r2SCAN run on AuThN in P4/nmm finished: volume = 20.3 Å³/atom
r2SCAN+rVV10 run on Ca4BiTe2I in Cmmm finished: formation energy = -1.63 eV/atom